First-principles data

With HSE, we obtain for Cu2SnSe2S (space group Cmc21) a magnetization M of 0.00 μ_B/atom.
With r²SCAN, we obtain for the (111) surface of Y3HgS (space group Pnma) a surface energy per unit area of 1.12 J/m².
With r²SCAN, we obtain for cubic Sr$_2$Ir (space group #225) a bulk modulus K of 41 GPa.
With r²SCANh, we obtain for CeCu2S4Tl2 (space group C2/m) a theoretical VBM–CBM gap of 1.18 eV.
With r²SCAN, we obtain for monoclinic zinc oxysulphate (Zn$_3$O(SO$_4$)$_2$) (space group #11) a mass per unit volume of 3.89 g/cc, a formation energy with respect to competing phases of 5 meV/atom and a crystal binding energy relative to isolated atoms of 4.10 eV/atom.
With r²SCAN, we obtain for tetragonal MgHg$_2$BeO$_4$ (space group #121) a cell volume per atom of 12.6 Å³ per atom.
With r²SCAN+U, we obtain for orthorhombic LuTiO$_3$ (space group #62) a magnetization M of 0.20 μ_B/atom.
Calculations on tetragonal Zr$_2$Co$_2$Pb (space group #127) (non-spin-polarized) with r²SCAN yield a ΔH$_f$ of -0.17 eV/atom.
With r²SCAN, we obtain for rhombohedral Ra$_3$ZnO$_4$ (space group #167) a ΔH$_f$ of -2.35 eV/atom.
With r²SCAN, from the Fermi surface, we obtain for hexagonal Mg$_2$RuSn (space group #194) a ⟨ħω_p⟩ of 4.47 eV.
Calculations on CdI2-type germanium(II) iodide with strained cells' stresses (r²SCAN+rVV10) yield an AMSET input longitudinal modulus of 32 GPa.
Calculations on tetragonal ZrGeSb (space group #129) with the bands' velocities (r²SCAN, with PBEsol's spin-orbit correction) yield a Drude plasma energy at the r2SCAN level, with any correction for the spin-orbit interaction of 4.33 eV.